{"compound": "perovskite polymorph of SrTiO₃", "system": "coherent (111) epilayer on SrNbO₃ substrate, SG Cc", "method": "r²SCAN+rVV10", "remark": "not checked against measurements", "share of O in the valence band edge": 0.98, "share of Ti in the conduction band edge": 0.88, "share of O in the conduction band edge": 0.09}
{"compound": "gaseous Mo(NMe2)4⁻", "system": "doublet, anion of: tetrakis(dimethylamido)molybdenum", "method": "B2GP-PLYP-D3(BJ)//ωB97X-D3(BJ)", "remark": "the ion is at best metastable", "electronic energy of the quartet relative to the doublet [eV]": 0.23}